Calculated properties

Q: What does rev-vdW-DF2 give for the reaction Rh(EtCp)(chd)* + O* → Rh(cyclo[CH2CHCHCHCHCH])(EtCp)* + OH* on Rh(211) precovered with 7.9 O per nm² (1.78 nm² cell, chd: 1,3-cyclohexadiene) (remark: this method missed its lab check on clean surfaces' barriers; the layer rearranges into a higher form than its reference, and a lower one may exist; an adsorbate's ring lies on the surface, and has nearly left its metal; the surface itself rearranges; the barrier may be too low, as DFT didn't follow the whole path)?
A: The energy barrier measured from the isolated adsorbed reactants is 0.48 eV.

Q: What does RPBE//rev-vdW-DF2 give for the reaction Ru(tmm)(CO)3* + O* → Ru(tmm)(CO)2* + CO2* on Ru(10-15) precovered with 8.9 O per nm² (1.69 nm² cell, tmm: trimethylenemethane) (remark: the layer rearranges into a higher form than its reference, and a lower one may exist; an adsorbed state may be short-lived; the layer rearranges into a lower form than its reference; the layer has a lower arrangement that the search missed; the barrier may be far too high, as the path may not begin at the reactant's lowest pose; the search may have missed a lower arrangement of the layer; the barrier may be too low, as DFT didn't follow the whole path; DFT didn't follow the whole path)?
A: The energy barrier measured from the isolated adsorbed reactants is 1.76 eV.

Q: What does RPBE//rev-vdW-DF2 give for the reaction Ni(dmap)2* + H* → Ni(dmap)* + Hdmap* on Al-terminated Ni2Al3(10-11) (Hdmap: 1-dimethylamino-2-propanol, dmap: 1-dimethylamino-2-propoxide) (remark: the barrier may be far too high, as the path may not begin at the reactant's lowest pose; an earlier saddle may be higher)?
A: The energy barrier measured from the isolated adsorbed reactants is 1.87 eV.

Task: estimate the RPBE//rev-vdW-DF2 result for the reaction Mo(CH2CHCH2)Cp(CO)2* + O* → Mo(cyclo[CCHCHCHCH])(CH2CHCH2)(CO)2* + OH* on Mo(110) precovered with 4.6 O per nm² (supercell area of 1.75 nm²) (remark: the barrier may be too high, as the path starts above the reactants' lowest state).
Answer: energy barrier measured from the isolated adsorbed reactants 2.62 eV

Q: What does optB88-vdW//rev-vdW-DF2 give for the reaction Ir(hfac)(CO)2* + H* → Ir(CO)2* + Hhfac* on Ir(211) (Hhfac: hexafluoroacetylacetone (enol), hfac: hexafluoroacetylacetonate) (remark: the same calculation in rev-vdW-DF2 missed its lab check; the path may rise further; only an estimate, as no saddle converged)?
A: The energy barrier measured from the isolated adsorbed reactants is 1.28 eV.

Task: estimate the r2SCAN+rVV10//rev-vdW-DF2 result for the reaction Ti(CH3)2Cp2* + H* → Ti(CH3)Cp2* + CH4* on Si/Ti-terminated C54-TiSi2(131) (axes a < b < c) (remark: the same calculation in rev-vdW-DF2 missed its lab check; only an estimate, as no saddle converged).
Answer: energy barrier measured from the isolated adsorbed reactants 0.92 eV

Q: What does r2SCAN+rVV10//rev-vdW-DF2 give for the reaction ZrCp2Cl2* + AlI2* → ZrCp2Cl* + AlClI2* on Al-terminated D023-ZrAl3(110) (remark: the same calculation in rev-vdW-DF2 missed its lab check; a lower minimum lies just before the saddle; the top lies below the separated reactants or products)?
A: The energy barrier measured from the isolated adsorbed reactants is -0.10 eV.

Task: estimate the optB88-vdW//rev-vdW-DF2 result for NH₃(a) + F(a) → NH₂(a) + HF(a) on Mo₅Si₃(110) (Si-terminated) (remark: the same calculation in rev-vdW-DF2 missed its lab check; a lower minimum lies just before the saddle).
Answer: energy barrier measured from the isolated adsorbed reactants 1.20 eV

Q: What does optB88-vdW//rev-vdW-DF2 give for the elementary step H₂O* + F* → HF* + OH* on Pt(111) (remark: the same calculation in rev-vdW-DF2 missed its lab check; a lower minimum lies just before the saddle; the saddle is mainly another motion than the bond's breaking; the top lies below the separated reactants or products)?
A: The energy barrier measured from the isolated adsorbed reactants is -0.11 eV.

Task: estimate the r2SCAN+rVV10//rev-vdW-DF2 result for Ni(C₂H₅)Cl(a) + H(a) → NiCl(a) + C₂H₆(a) on NiAl(100) (Al-terminated) (remark: the same calculation in rev-vdW-DF2 missed its lab check).
Answer: energy barrier measured from the isolated adsorbed reactants 1.04 eV

Task: estimate the r2SCAN+rVV10//rev-vdW-DF2 result for the step in which adsorbed RuF₅ and adsorbed AlCl₂ react to give adsorbed RuF₄ and adsorbed AlCl₂F on Al/Ru-terminated RuAl(110) (remark: the same calculation in rev-vdW-DF2 missed its lab check; the slab's lower magnetic state isn't used).
Answer: energy barrier measured from the isolated adsorbed reactants 0.30 eV

Q: What does rev-vdW-DF2 give for the elementary step WO₂Cl₂(ads) + H(ads) → WO₂Cl(ads) + HCl(ads) on tetragonal WSi₂(112) (Si termination) precovered with 7.2 H nm⁻² (supercell area of 1.24 nm²) (remark: this method missed its lab check on clean surfaces' barriers; the layer rearranges into a higher form than its reference, and a lower one may exist)?
A: The energy barrier measured from the isolated adsorbed reactants is 1.71 eV and the change in apparent activation energy relative to the clean surface, both measured from the gas phase is 0.35 eV.

Task: estimate the optB88-vdW//rev-vdW-DF2 result for the surface step Ti(CH₃)Cl₃* + H* → TiCl₃* + CH₄* on the Al-terminated Al₃Ti(110) surface carrying 17.1 preadsorbed H per nm² (supercell area of 1.4 nm²) (remark: the same calculation in rev-vdW-DF2 missed its lab check on clean surfaces' barriers; the layer rearranges into a higher form than its reference, and a lower one may exist; the search may have missed a lower arrangement of the layer).
Answer: energy barrier measured from the isolated adsorbed reactants 0.68 eV

Q: What does RPBE//rev-vdW-DF2 give for the reaction Co(tmeda)Cl* + Al(CH3)3Cl* → Co(tmeda)(CH3)Cl* + Al(CH3)2Cl* on Co(0001) (tmeda: tetramethylethylenediamine) (remark: a pose with a barely broken bond is lower; a bond is so stretched that an adsorbate may be little more than its pieces; the barrier may be far too high, as the path may not begin at the reactant's lowest pose; the path's real top is probably higher; only an estimate, as no saddle converged; a reactant or product has no intact minimum)?
A: The energy barrier measured from the isolated adsorbed reactants is 1.28 eV.

Q: What does optB88-vdW//rev-vdW-DF2 give for the reaction MoBr4* + SiH3* → MoBr3* + SiH3Br* on Si-terminated hexagonal MoSi2(10-11) (remark: the same calculation in rev-vdW-DF2 missed its lab check; the surface itself rearranges; the path's real top is probably higher; only an estimate, as no saddle converged; further bonds break past the saddle)?
A: The energy barrier measured from the isolated adsorbed reactants is 0.70 eV.